Simulation summary

Within r2SCAN+rVV10//rev-vdW-DF2, the surface reaction CH₂OH* → CHOH* + H* over θ-CuAl₂(101) (Al/Cu termination) (remark: not checked against measurements) is found to have a ΔrE for separately adsorbed species of 0.48 eV. SiH₃CH₃* dissociation into SiH₂CH₃* and H* on Si-terminated Mo₃Si(110) with 8.9 preadsorbed Cl atoms per nm² (slab cell with a surface area of 1.35 nm²) was studied in r2SCAN+rVV10//rev-vdW-DF2 (remark: not checked against measurements; the layer rearranges into a higher form than its reference, and a lower one may exist), where its ΔrE for separately adsorbed species equals 0.43 eV. Within PBE0-D3(BJ) on r2SCAN+rVV10 geometries, the reaction In-O + NH3 → In-NH2 + H-O of one molecule with one In-O bond in amorphous InGaZnO4 (at one 2.12 Å bond picked for a low transition state, with the attacked In bonded to 6 O, and the leaving O to 1 Zn and 2 In at angles of 116° and 138° to the bond) (remark: the same calculation in r2SCAN+rVV10 missed its lab check on reaction energies; a learned potential made the glass; other bonds change too; the search is unsure in glasses with a metal) is found to have a reaction energy ΔE referenced to the isolated molecule and the bare glass, negative if favorable of 0.34 eV. Within ωB97M-V//r2SCAN+rVV10, the ligand transfer O* + SOBr2 → O-SOBr* + Br*, which hands Br to a top Zn atom (originally bonded to 3 O) on ZnO(101̄0) (wurtzite, P6_3mc, bare surface) (1.34 nm² slab cell) (remark: not checked against measurements) is found to have a minimum ΔE_rxn over the sites sampled (separated reactants → product) of -3.40 eV. Within r2SCAN+rVV10, the reaction B2H6(g) → BH3* + BH3(g) (dissociative adsorption; one BH3 stays on the B atom) at the two atoms of one dimer (bare Ge and bare B) on otherwise H-terminated Ge(001)-(2×1) (in-plane supercell area 2.56 nm²) (remark: not checked against measurements) is found to have a net reaction energy including product desorption, from separated reactants to separated products of 0.07 eV. the reaction Ru(acac)2(CO)2* + O* → Ru(acac)2(CO)* + CO2* on Ru(10-15) (acac: acetylacetonate) was studied in rev-vdW-DF2 (remark: this method puts whole depositions too far uphill), where its ΔrE for separately adsorbed species equals -1.27 eV. Within HSE06-D3(BJ)//r2SCAN+rVV10, the ligand transfer Cl* + Al(CH3)3 → CH3* + AlCl(CH3)2, which hands CH3 to a top Hf atom (originally bonded to 4 O and 3 Cl) on chlorinated m-HfO₂(1̄11), Cl areal density 9.2 × 10¹⁴ cm⁻² (1.31 nm² slab cell) (remark: not checked against measurements; a far lower form of the product probably exists; includes the strain of a crowded layer) is found to have a reaction energy ΔE = E(separated products) − E(separated reactants) of 0.31 eV, a reaction energy to the adsorbed products, referenced to the separated reactants, excluding desorption of -0.27 eV and an E_des of the gaseous product of 0.57 eV. The reaction Si2H6 → SiH3* + SiH3* (dissociative adsorption) on bare Ta(110) (1.23 nm² cell) was studied in rev-vdW-DF2//r2SCAN+rVV10 (remark: not checked against measurements; other bonds change too), where its reaction energy from separated reactants to product equals -4.91 eV. Within r2SCAN+rVV10, the etch step (*Si)3SiH + Br(g) → (*Si)3Si• + HBr(g) (Br• taking H) on Si(111) surface with each topmost Si atom bonded to one H atom (A_cell = 1.15 nm²) (remark: not checked against measurements; without the halogen atom's spin-orbit coupling) is found to have a reaction energy ΔEr (free reactants → free products) of -0.51 eV. The reaction NH3 → NH2* + H* (dissociative adsorption) on fully dehydroxylated α-quartz SiO₂(0001) surface terminated by siloxane bridges (A_cell = 1.44 nm²) was studied in rev-vdW-DF2//r2SCAN+rVV10 (remark: not checked against measurements; another bond may react more easily; may be largely strain), where its reaction energy ΔE (separated reactants → product) equals 1.62 eV. The ligand transfer F* + BCl3 → Cl* + BFCl2, which hands Cl to a top La atom (originally bonded to 9 F; already with 2 Cl in place of as many F) on (0001) surface of LaF₃ (1.33 nm² slab cell) was studied in r2SCAN+rVV10 (remark: not checked against measurements; other bonds change too), where its reaction energy from the most strongly bound state found to the separated products equals 1.22 eV. HCOOH* → HCOO* + H* on Rh(211) precovered with 9.4 CO/nm² (slab cell with a surface area of 1.07 nm²) was studied in RPBE//rev-vdW-DF2 (remark: not checked against measurements), where its ΔrE for separately adsorbed species equals 0.83 eV. The reaction B-N + CH3OH → B-OCH3 + H-N of one molecule with one B-N bond in amorphous SiBCN with 8% H (modelled as Si28B24N54C8H10) (at one 1.46 Å bond picked for a low transition state, with the attacked B bonded to 2 N and 1 C, and the leaving N to 1 B and 2 Si at angles of 109° and 114° to the bond) was studied in rev-vdW-DF2 on r2SCAN+rVV10 geometries (remark: the same calculation in r2SCAN+rVV10 missed its lab check on reaction energies; the glass is a bond-switching model; this glass's gap and easiest reactions may be those of defects; the attacked bond doesn't fully break), where its reaction energy ΔE referenced to the isolated molecule and the bare glass, negative if favorable equals -0.85 eV. Within RPBE//rev-vdW-DF2, SiH₃CH₃* splitting into CH₃* and SiH₃* on the (112) facet of tetragonal MoSi₂, Si-terminated, with 19.4 Mo per nm² preadsorbed (slab cell with a surface area of 1.24 nm²) (remark: not checked against measurements; an adsorbed state may be short-lived; it may split as it lands; the surface itself rearranges; the layer rearranges into a lower form than its reference) is found to have a ΔrE for separately adsorbed species of -1.02 eV. The etch step (*Ge)GeH3 + *Ge-H → *Ge + *Ge + GeH4(g) (GeH4 leaving, with a neighbour's H; once the site has reacted with 2 H2) on Ge(100)-(2×1), with one H on each dimer atom (1.28 nm² cell) was studied in rev-vdW-DF2//r2SCAN+rVV10 (remark: not checked against measurements; may include the relief of strain in an etched pit), where its E(adsorbed products) − E(reactants), before desorption equals 0.67 eV. The ligand transfer F* + TiCl4 → Cl* + TiFCl3, which hands Cl to the added Al atom (originally bonded to 5 F; already with 2 Cl in place of as many F) on α-AlF3(01-12) with one added AlF3 unit (1.92 nm² cell) was studied in r2SCAN+rVV10 (remark: not checked against measurements; a state may be metastable), where its overall reaction energy for the lowest-energy surface structure found, separated reactants to separated products equals 0.23 eV. Within rev-vdW-DF2, CH₂CCH₂* → CH₂CCH* + H* on Hf/N-terminated HfN(100) (remark: not checked against measurements) is found to have a ΔrE for separately adsorbed species of 0.19 eV. SiH₃Cl(ads) → SiH₂Cl(ads) + H(ads) on Si-terminated IrSi(011), axes b < a < c, at an F precoverage of 5.1 nm⁻² (slab cell with a surface area of 1.57 nm²) was studied in RPBE//rev-vdW-DF2 (remark: not checked against measurements; it may split as it lands), where its ΔrE for separately adsorbed species equals -0.87 eV. The reaction O-H* + TiCp(NMe2)3 → O-Ti(C5H5)(NMe2)2* + HNMe2 (first ligand exchange) on α-Al₂O₃(0001) bearing 15.3 bridging OH per nm² (hydroxylated) (A_cell = 1.37 nm²) was studied in rev-vdW-DF2//r2SCAN+rVV10 (remark: not checked against measurements; other bonds change too), where its reaction energy after byproduct desorption, relative to the separated reactants equals -0.04 eV. the elementary step CH₃NC(CH₃)NCH* + * → CH₃NC(CH₃)NC* + H* on Co(0001) was studied in optB88-vdW//rev-vdW-DF2 (remark: not checked against measurements), where its ΔrE for separately adsorbed species equals -0.19 eV. Within r2SCAN+rVV10, the reaction CH3* + H* → CH4(g) (recombinative desorption) at two neighbouring top atoms (Ga-CH3 and Ga-H) on otherwise H-covered Al₀.₅Ga₀.₅N(0001) (θ(H) = 3/4 of atop sites, 1.02 nm² surface cell) (remark: not checked against measurements; one random arrangement of the alloy) is found to have an energy of the separated products relative to the initial state of 2.09 eV, a reaction energy to the bound products, pre-desorption of 2.02 eV and a gaseous product desorption energy of 0.08 eV. fluorine transfer from adsorbed HfF₄ to the Si-terminated HfSi(210) surface (b < c < a setting) to form adsorbed HfF₃ was studied in rev-vdW-DF2 (remark: this method puts whole depositions too far uphill), where its ΔrE for separately adsorbed species equals 0.42 eV. Within RPBE//rev-vdW-DF2, AlH(CH₃O)(ads) → Al(CH₃O)(ads) + H(ads) on Al-terminated D023-ZrAl₃(110) (remark: this method puts whole depositions too far uphill) is found to have a ΔrE for separately adsorbed species of 0.43 eV. the reaction Ti(N(CH3)2)3(Cp)* → Ti(N(CH3)2)3* + (Cp)* on Si-terminated C49-TiSi2(021) (axes a < c < b) was studied in optB88-vdW//rev-vdW-DF2 (remark: this method puts whole depositions too far uphill), where its ΔrE for separately adsorbed species equals -0.50 eV. the surface reaction CHCHCHCHCH_ads → CHCHCH_ads + C₂H₂_ads at the Co/Si-terminated (110) surface of CoSi₂ was studied in rev-vdW-DF2 (remark: not checked against measurements), where its ΔrE for separately adsorbed species equals -0.95 eV. Within r2SCAN+rVV10//rev-vdW-DF2, the reaction Ni(iPr-amd)* + H* → Ni* + HiPr-amd* on Al-terminated NiAl(100) (HiPr-amd: N,N'-diisopropylacetamidine, iPr-amd: N,N'-diisopropylacetamidinate) (remark: this method puts whole depositions too far uphill) is found to have a ΔrE for separately adsorbed species of 0.32 eV. the surface reaction SiH₃SiH_ads → SiH₃_ads + SiH_ads at the Si/Ti-terminated (0001) surface of Ti₅Si₃ was studied in rev-vdW-DF2 (remark: not checked against measurements; the program warned about an electronic state), where its ΔrE for separately adsorbed species equals -1.13 eV. SiHCl₃* → SiHCl₂* + Cl* on the Ni-terminated (100) surface of δ-Ni₂Si (b < a < c setting) with 2.9 CH₂CHCH₂/nm² preadsorbed (slab cell with a surface area of 1.05 nm²) was studied in rev-vdW-DF2 (remark: not checked against measurements; the layer rearranges into a higher form than its reference, and a lower one may exist; a pose with a barely broken bond is lower; an adsorbed state may be short-lived), where its ΔrE for separately adsorbed species equals -0.62 eV. Within ωB97M-V//r2SCAN+rVV10, the ligand transfer F* + Ga(CH3)3 → CH3* + GaF(CH3)2, which hands CH3 to a top Ga atom (originally bonded to 5 F) on GaF₃(011̄2) surface at its five-coordinated site (2.01 nm² slab cell) (remark: not checked against measurements) is found to have a reaction energy ΔE = E(separated products) − E(separated reactants) of 0.19 eV, a reaction energy to the adsorbed products, referenced to the separated reactants, excluding desorption of -2.02 eV and an E_des of the gaseous product of 2.22 eV. the reaction Ta(N(CH₃)₂)5(NH₃)* → Ta(N(CH₃)₂)5(NH₂)* + H* on N-terminated ε-TaN(101̄1) was studied in rev-vdW-DF2 (remark: this method puts whole depositions too far uphill), where its ΔrE for separately adsorbed species equals -2.11 eV. Within RPBE//rev-vdW-DF2, the reaction TiCpCl2* → TiCpCl* + Cl* on Si-terminated TiSi(210) (axes b < c < a) (remark: this method puts whole depositions too far uphill) is found to have a ΔrE for separately adsorbed species of 0.08 eV. Within optB88-vdW//rev-vdW-DF2, the reaction H₂* → 2 H* on Ir(211) precovered with 2.2 hfac per nm² (1.82 nm² cell, hfac: hexafluoroacetylacetonate) (remark: not checked against measurements; it may split as it lands) is found to have a ΔrE for separately adsorbed species of -0.74 eV.